According to derived from the RPA on formation and cohesion (on PBEsol's orbitals), trigonal LaYO3 (space group P3m1) has an E_form(RPA) normalised by the number of O atoms of -6.08 eV. At the derived from the RPA on formation and cohesion (on PBEsol's orbitals) level, tetragonal Ba3TiO5 (space group I4/mcm) shows an E_form(RPA) normalised by the number of O atoms of -5.62 eV.